First-principles data

Calculations on the complex formed by the Fe interstitial and a substitutional Ge atom in Si (silicon) (charge +1, spin 3/2, about Cs symmetry, nucleus: Si with 3 Si at 2.35 Å and 1 Ge at 2.39 Å, 4.62 Å from the atom with the most spin) with HSE06 (remark: the isotropic part lacks core polarization) yield an isotropic part of the ²⁹Si hyperfine tensor of -2.91 MHz and a ²⁹Si anisotropic HFCC A_aniso (A∥ = A_iso + 2A_aniso) of -0.41 MHz.